TiSi2 (Fddd), free-standing 2.98 nm thick (001) film, with a the shortest axis and c the longest, 14 atomic layers, with 5.1 N atoms/nm² adsorbed in an ordered layer on the top face by r2SCAN meta-GGA (remark: magnetic here, unlike the bulk, perhaps spuriously; functionals differ widely on its moments) -> maximum atomic magnetic moment 0.43 μ_B, minimum atomic magnetic moment m_min (negative when opposite to the largest moment) 0.00 μ_B, signed sum of atomic magnetic moments in the 43-atom cell 0.58 μ_B
vanadium disilicide (VSi₂) (P6₂22), cleavage fracture on (10-11) planes, C40 structure, corrugated cleavage plane with the two sides interlocking by 0.03 Å, Si-terminated on both sides by r2SCAN meta-GGA (remark: r2SCAN probably overstates the clean faces' magnetism; this cut was chosen for its relaxed work, and a flat one may break fewer bonds) -> maximum local magnetic moment at a rigid opening of 0.45 Å 0.32 μ_B, maximum local magnetic moment at a rigid opening of 0.6 Å 0.36 μ_B, maximum local magnetic moment at a rigid opening of 0.8 Å 0.44 μ_B, maximum local magnetic moment at a rigid opening of 1.05 Å 0.56 μ_B, maximum local magnetic moment at a rigid opening of 1.4 Å 0.68 μ_B, maximum local magnetic moment at a rigid opening of 1.9 Å 0.66 μ_B
NiFe (P4/mmm), cleavage fracture on (001) planes, Strukturbericht L1_0, initial layer spacing d = 1.77 Å across the cut, half-crystals ending in Ni and Fe respectively by DFT (PBEsol) -> maximum local magnetic moment at a rigid opening of 1.4 Å 2.77 μ_B, maximum local magnetic moment at a rigid opening of 1.9 Å 2.76 μ_B, maximum local magnetic moment at a rigid opening of 2.6 Å 2.74 μ_B, maximum local magnetic moment at a rigid opening of 3.6 Å 2.73 μ_B, maximum atomic moment m_max in the large-separation limit of rigid cleavage 2.72 μ_B
TaC (Fm-3m), free-standing 1.27 nm diameter [110] nanowire, 36 atoms per repeat, as Ta18C18 by PBEsol on rescaled r2SCAN geometries (remark: functionals differ widely on its moments; its moments gain little, and may vanish with more k-points) -> maximum atomic magnetic moment 0.00 μ_B